DFT results

## Ag4 Mg1 Pd4 (I4/mmm, tetragonal)
LDA (VWN) results
density of states within about 0.4 eV of the Fermi level: 0.428 states/eV per atom